{"formula": "cubic scandium oxide", "sg": "Ia3̄, #206", "case": "iridium on the scandium site, at the 8a Wyckoff position with 6 O nearest neighbours, average distance 2.12 Å", "xc": "hybrid DFT (HSE06)", "nearest-neighbor Ir-O distance (charge state -4) [Å]": 2.02, "off-center displacement of Ir (charge state -4) [Å]": 1.26}
{"formula": "amorphous GaZnO_x (Ga/Zn = 5/1)", "case": "O atom (bonded to 3 Ga at 1.90 to 1.91 Å), quenched, defect-free, sample ID 3", "xc": "HSE06 on r²SCAN geometries", "remark": "such values missed their lab check; a learned potential made the glass", "¹⁷O quadrupole coupling constant (C_Q) [MHz]": 5.43}
{"formula": "V_O with added F near the a-HfO₂/a-Al₂O₃ interface", "case": "d_int = 1.9 Å (in a-HfO₂, from interface #1)", "xc": "HISS", "remark": "one site in one model; the defect moves or rebonds away from this site; a lower structure may be missing; a nearby site is lower; a lower state of another sort isn't counted; not checked against measurements", "E_reaction (passivation, F₂ reservoir) at EF = E_midgap of amorphous HfO₂, negative for exothermic [eV]": -3.52, "passivation reaction energy with HF as source and 1/2 H₂ as by-product, EF at mid-gap of amorphous HfO₂ (negative if exothermic) [eV]": -0.48}
{"formula": "Cd-doped InAlP₂ (P-4m2, 3.12% of In sites substituted, 3.4×10²⁰ cm⁻³)", "case": "ordered alloy, periodically repeated neutral dopants, lattice constants fixed at the undoped r2SCAN values, no SOC", "xc": "TASK on r²SCAN geometries", "remark": "not checked against measurements", "εv − εF for the undoped host with a jellium background at matched hole concentration [eV]": 0.155}